At the WC level, a (010) slab of CdTe (cadmium(II) telluride) (space group Pbca) (13.8-Å-thick slab) shows an electron affinity (EA) of 3.92 eV. Measurements on CdTe (F-43m) find an electron affinity of 4.28 eV (p-type).
At the PET-OMat-S (machine-learned potential) level, neutral Li_i in Sr2InTaO6 (space group C2/m) (relative to the pure elements, supercell of 30 atoms) shows a formation energy E_f of 0.85 eV.
At the r2SCAN meta-GGA level, Ta7NbN6 (space group C2/m) shows an E_form of -1.07 eV atom⁻¹.
According to r2SCAN meta-GGA, a (11-20) slab of BaLaAu4 (ca. 7 Å thick, in the ordered crystal's own setting, outermost Au sites occupied by Ag) has a WF of 3.32 eV.
At the MS1 level, YTiO3 (space group R3c) shows an E_form of -3.38 eV atom⁻¹.
According to DFT (PBEsol), neutral V_Lu (site 2 of 2) in Lu2Te3 (lutetium sesquitelluride) (space group Fddd) (supercell of 40 atoms, under tellurium-rich conditions) (remark: doubtful) has a formation energy E_f of 1.83 eV.
According to DFT (PBEsol), Mo_Mn in MnAu7 (space group C2/m) (1 in every 4 substituted) has a density of states N(E) averaged over approximately E_F ± 0.4 eV of 0.388 states/eV per atom, a spin polarization near E_F of -8.99 %, a net spin magnetic moment per cell of 13.97 μ_B and a maximum site-projected spin moment of 4.124 μ_B.
According to r2SCAN meta-GGA, neutral v_Pd (site 5 of 5) in Y3VPd12 (space group P4/mmm) (relative to the pure elements, supercell of 32 atoms) has a formation energy E_f of 1.75 eV.
According to DFT (PBEsol), O_C (site 1 of 3) in TiHfCN (space group P4mm) (1 in every 12 substituted) has a density of states N(E) averaged over approximately E_F ± 0.4 eV of 0.304 states/eV per atom.
At the DFT (PBEsol) level, BaSrIr2O6 (space group P3m1) shows an E_form of -1.66 eV atom⁻¹.
At the r2SCAN meta-GGA level, Si7C5Ge2 (space group I-4m2) shows a lattice parameter a of 3.242 Å and a lattice parameter c of 33.87 Å.
According to rev-vdW-DF2, Mo_Cd in CdAs2 (cadmium diarsenide) (space group I4122) (1 in every 16 substituted) (remark: doubtful: the moment doesn't fit the electron count, so bands are partly filled on this k-mesh) has a net spin magnetic moment per cell of 0.633 μ_B and a maximum site-projected spin moment of 0.588 μ_B.
According to r2SCAN meta-GGA, Fe7Si(100) surface (space group I4/mmm) (3.9-Å-thick slab) has a density of states N(E) averaged over approximately E_F ± 0.2 eV of 0.754 states/eV per atom, a spin polarization near E_F of -38.70 % and a maximum site-projected spin moment of 2.828 μ_B.
According to HSE06 hybrid DFT, a neutral Al vacancy in AlB2As3 (space group P3m1) (54-atom cell, from the pure elements) (remark: doubtful: it includes the strain energy of another functional's geometry) has a formation energy E_f of 1.45 eV.
At the MS0 level, Ba2SrMg(110) surface (space group P4/mmm) (18.3-Å-thick slab) (remark: doubtful: the differences between the cells may be largely numerical noise or rounding) shows a WF of 2.48 eV.
According to HSE06 hybrid DFT, InGa2AlO6(001) surface (space group C2/c) (5.2-Å-thick slab) has a mean nearest-neighbour distance of 1.836 Å, a film thickness (nucleus to nucleus) of 5.101 Å and a minimum interatomic distance of 1.779 Å.